Within DFT-PBEsol, WPd3 (P6_3/mmc, No. 194) is found to have a c33 of 446.6 GPa, a c44 of 78.20 GPa, a Poisson's ratio (Voigt–Reuss–Hill average) of 0.326, a polycrystalline longitudinal sound velocity of 5.189 km s⁻¹, a S-wave velocity of the polycrystalline material of 2.639 km s⁻¹ and a θD from the mean sound velocity of 360.1 K.

Within N12, Mn3PdC (Pm-3m, No. 221) (remark: not the ground state; without LO-TO splitting) is found to have a highest-frequency Γ mode without LO–TO splitting of 697 cm^-1.